Calculated properties

rev-vdW-DF2 gives the sublimation Zn2(S2CNEt2)2(Et)2(s) → Zn2(S2CNEt2)2(Et)2(g) (molecular crystal, space group P21/c, 2 formula units per primitive cell) (remark: this method missed its lab check on differences between like compounds) a change in zero-point vibrational energy (ZPVE) upon sublimation of -1.7 kJ/mol.
rev-vdW-DF2 gives the sublimation Hf2(acac)2(OiPr)6(s) → Hf2(acac)2(OiPr)6(g) (molecular crystal, space group P-1, 1 formula unit per primitive cell, hypothetical packing copied from the Zr analogue) (remark: this method missed its lab check on differences between like compounds) a change in zero-point vibrational energy (ZPVE) upon sublimation of -4.6 kJ/mol.
rev-vdW-DF2 gives the sublimation ZnBr2(s) → ZnBr2(g) (framework structure, space group I41/acd, 16 formula units per primitive cell) (remark: this method missed its lab check on differences between like compounds) a change in zero-point vibrational energy (ZPVE) upon sublimation of -1.8 kJ/mol.
rev-vdW-DF2 gives solid Os(C6H8)(C6H6) (C6H8 has SMILES C1=CCCC=C1) (molecular crystal, space group P212121, 4 formula units per primitive cell, hypothetical packing copied from the Ru analogue) (remark: this method missed its lab check on differences between like compounds) a change in zero-point vibrational energy (ZPVE) upon sublimation of -3.6 kJ/mol.